Computed values

crystal & space group & theory & remark & result \\
\hline
AuHfZn$_{4}$ & P6/mmm & r2SCAN & - & volume per atom 15.8 Å³/atom \\
HgPb$_{2}$Se$_{4}$Sn & R-3m & PET-OMat-S (machine-learned potential) & doubtful: the cell is unstable against strain in DFT & elastic tensor component C$_{11}$ 40.56 GPa; elastic tensor component C$_{12}$ 66.24 GPa; elastic tensor component C$_{13}$ 39.69 GPa; elastic tensor component C$_{33}$ 66.70 GPa; elastic tensor component C$_{44}$ -26.95 GPa \\
As$_{4}$BGa$_{2}$In & Pmm2 & CAM-B3LYP & - & computed lowest direct bandgap 3.466 eV \\
Mg3Zn5S7Se & P3m1 & r2SCAN & - & lowest q = 0 optical phonon frequency ν$_{opt}$ (minus sign if imaginary) 27.22 1/cm; κ$_{l}$,avg (300 K) 11.26 W m-1 K-1; lattice thermal conductivity perpendicular to the c axis at room temperature 13.45 W m-1 K-1; lattice contribution to the c-axis thermal conductivity at room temperature 6.880 W m-1 K-1; average κ$_{L}$ at room temperature (isotopically pure) 11.71 W m-1 K-1 \\